First-principles data

clean Mo(110) compared with amorphous SiO2 with an OH density of 4.1 nm⁻², initial uptake of HfCl4 after the inhibitor aniline (100 Pa; a full layer wherever it stays), p_precursor = 10 Pa | transition-state theory on optB88-vdW//r²SCAN+rVV10 (no better than guessing on published processes) (remark: r2SCAN+rVV10 missed its lab check on sticking probabilities; first steps on ideal surfaces, not a film's selectivity; one patch of a glass that a learned potential made; the limits are for a further step that takes 1 s or no time; the slab has a lower form; this approach missed its lab check on selectivity; uptake on Mo(110) may be too high) | lower bound on the base-10 logarithm of the uptake rate on Mo(110) relative to SiO2 at 150 °C: -10.9 | lower bound on the base-10 logarithm of the uptake rate on Mo(110) relative to SiO2 at 250 °C: -12.1 | lower bound on the base-10 logarithm of the uptake rate on Mo(110) relative to SiO2 at 350 °C: -12.8 | upper limit of the log10 uptake-rate ratio Mo(110)/SiO2 at 150 °C: -6.2 | upper limit of the log10 uptake-rate ratio Mo(110)/SiO2 at 250 °C: -5.8 | upper limit of the log10 uptake-rate ratio Mo(110)/SiO2 at 350 °C: -5.4